Compound	Symmetry	Case	Method	Result
Ba2IrO5	Pnma	-	HSE06	calculated smallest valence-to-conduction band separation at the same k-point 2.08 eV
Pb2Te3	C2/c	(11-1) surface	r²SCAN+rVV10	specific surface energy 0.31 J/m²
BiAuMo2O8	C2/m	-	r²SCAN+rVV10, averaged at 300 K	avg. mh* 2.54 m_0
UH3CPO5	P-1	-	r²SCAN+rVV10	G 17 GPa; elastic modulus 42 GPa
Hf8C4N	R-3m	(10-17) slab	r2SCAN	work function Φ 3.24 eV
Sc2Hf3N4	P-3m1	-	r2SCAN	particle elongation (Gibbs–Wulff construction) 1.09; flatness of the minimum-surface-energy crystal shape 1; Wulff area fraction of the main facet family 98 %; weighted surface energy γ̄ (Wulff shape) 1.603 J/m²; formation energy of a 5-nanometer particle -1.698 eV atom⁻¹; equilibrium crystal shape (ECS) sphericity Ψ 0.81
Ni7B3	P63mc	-	r2SCAN	net spin moment 0.00 μ_B/atom
HfSeS	P3m1	-	DD-r²SCANH with spin-orbit coupling	calculated band-gap energy 1.47 eV